Calculated properties

Crystal	Theory	Remark	In–V pair migration energy along [001] (Ir sites) [eV]	In–V pair migration energy along [1-20] (Ir sites) [eV]	Em(In_i) along [001], interstitial or interstitialcy [eV]	Em(In_i) along [1-20], interstitial or interstitialcy [eV]
indium grain-boundary diffusion along the CSL Σ5 (210)[001] symmetric tilt boundary in face-centred cubic iridium	r²SCAN	this method missed its lab check	2.62	2.88	1.95	2.64